DFT results

clean anatase-TiO2(101) slab, surface Ti atom (bonded to 5 O, and to N of the adsorbate; 0.8 Å below the adsorbate-free surface's top heavy atom) beside intact adsorbed N2O, 0.86 nm⁻² coverage; HSE06 ΔSCF on r²SCAN+rVV10 geometries (remark: less sure for a transition metal in a compound); core-level Ti 2p3/2 binding-energy shift (relative to the substrate's own line): -0.07 eV